Simulation summary

decomposition of surface-bound N₂H₄ to surface-bound NH₂NH and hydrogen adatom on Ru(101̄5) | harmonic transition-state theory on RPBE//rev-vdW-DF2 | log₁₀ of the forward rate constant kf (s⁻¹) at 200 °C 6.7 | log₁₀ of the forward rate constant kf (s⁻¹) at 300 °C 7.8 | log₁₀ of the forward rate constant kf (s⁻¹) at 400 °C 8.6 | log10 of the backward rate constant in site⁻¹ s⁻¹ at 300 °C and unit coverages 3.6 | log10 of the reaction probability per gas-surface collision at 300 °C -0.1